First-principles data

chlorinated (-111) surface of monoclinic HfO2 with terminal and bridging Cl coverages of 2.3 and 6.9 nm⁻², respectively, reaction Mo(PhEt)2 → Mo(PhEt)* + PhEt (Mo(PhEt)2 = bis(ethylbenzene)molybdenum), 1.31 nm² periodic slab, gas held at 10 Pa by transition-state theory on rev-vdW-DF2//r2SCAN+rVV10 (remark: this method missed its lab check on sticking probabilities; a lower path may exist; a spin crossing wasn't calculated; an electron probably moves on adsorption; includes the strain of a crowded layer; the saddle may be that of another motion) -> Arrhenius activation energy of the reaction from the adsorbed state (250 °C) 1.79 eV, log10 of the rate constant of the reaction from the adsorbed state in s⁻¹ (250 °C) -3.8
pristine W(110), reaction Mo(C6H6)2 → C12H11Mo* + H* (by C-H scission) at a full inhibitor layer of butanethiol (bound by BuSH → C4H9S* + ½ H2; 6.1 per nm²), 1.48 nm² periodic slab, gas held at 10 Pa by transition-state theory on optB88-vdW//r2SCAN+rVV10 (remark: not checked against measurements; from a constrained structure, not a true saddle; the inhibitors move aside, over an unknown barrier; with estimated vibrations) -> Arrhenius activation energy of the reaction from the adsorbed state (250 °C) 6.65 eV, log10 of the rate constant of the reaction from the adsorbed state in s⁻¹ (250 °C) -52.1
bare (100) face of TiN, reaction [C4H9S]* + Y(MeCp)3 → MeCp* + [C4H9S]Y(MeCp)2 (Y(MeCp)3 = tris(methylcyclopentadienyl)yttrium) at a full inhibitor layer of butanethiol (bound by BuSH → C4H9S* + ½ H2; 5.6 per nm²), 1.78 nm² periodic slab, gas held at 10 Pa by transition-state theory on r2SCAN+rVV10 (remark: not checked against measurements; an inhibitor lifts off the surface, over an unknown barrier; from a constrained structure, not a true saddle; its electronic state is in doubt; the reference layer relaxed to a lower form; with estimated vibrations) -> Arrhenius activation energy of the reaction from the adsorbed state (250 °C) 4.86 eV, log10 of the prefactor of the reaction from the adsorbed state in s⁻¹ (250 °C) 13.3, log10 of the rate constant of the reaction from the adsorbed state in s⁻¹ (250 °C) -33.5
pristine Ru(0001), reaction Hf(MeCp)2Me(OMe) → C14H19HfO* + H* (by C-H scission; Hf(MeCp)2Me(OMe) = methoxo(methyl)bis(methylcyclopentadienyl)hafnium), 1.01 nm² periodic slab, gas held at 10 Pa by transition-state theory on rev-vdW-DF2//r2SCAN+rVV10 (remark: this method missed its lab check on sticking probabilities; crowded by its periodic images; other bonds change too; the adsorbed molecule has a nearly broken bond) -> Arrhenius activation energy of the reaction from the adsorbed state (250 °C) 0.06 eV, log10 of the rate constant of the reaction from the adsorbed state in s⁻¹ (250 °C) 12.7
amorphous SiO2 with 4.1 OH per nm², reaction O-H* + Mo(MeCp)(CO)2(NO) → O-Mo(CO)2(NO)* + MeCpH (Mo(MeCp)(CO)2(NO) = dicarbonyl(methylcyclopentadienyl)(nitrosyl)molybdenum) at a full inhibitor layer of bis(dimethylamino)dimethylsilane (bound by SiMe2(NMe2)2 + H* → SiC4H12N* + C2H7N; 2.1 per nm²), 1.45 nm² cell, gas at 10 Pa by transition-state theory on rev-vdW-DF2//r2SCAN+rVV10 (remark: not checked against measurements; from a constrained structure, not a true saddle; one patch of a glass that a learned potential made; the slab has a lower form; with estimated vibrations) -> Arrhenius activation energy of the reaction from the adsorbed state (250 °C) 1.98 eV, log10 of the rate constant of the reaction from the adsorbed state in s⁻¹ (250 °C) -6.3, log10 of the reverse rate constant in s⁻¹ (250 °C) 3.4, log10 of the reaction probability per collision (250 °C) -18.4
pristine Cu(111), reaction Si(OH)(OtBu)3 → C12H27O4Si* + H* (by O-H scission; Si(OH)(OtBu)3 = tris(tert-butoxy)(hydroxy)silane), 1.48 nm² periodic slab, gas held at 10 Pa by transition-state theory on optB88-vdW//r2SCAN+rVV10 (remark: r2SCAN+rVV10 missed its lab check on sticking probabilities) -> Arrhenius activation energy of the reaction from the adsorbed state (250 °C) 0.82 eV, log10 of the rate constant of the reaction from the adsorbed state in s⁻¹ (250 °C) 4.8, log10 of the reverse rate constant in s⁻¹ (250 °C) 2.3, log10 of the reaction probability per collision (250 °C) -2.3